Calculated properties

r²SCAN+rVV10 predicts that the reaction SiCl4 → SiCl3* + Cl* (dissociative adsorption) on bare Ru(0001) (1.01 nm² cell) has a ΔZPE‡ (transition state minus adsorbed state) of -0.02 eV, a ZPE correction to the apparent activation barrier, measured from the separated reactants of -0.01 eV and a zero-point energy correction to the adsorption energy before reaction of 0.01 eV.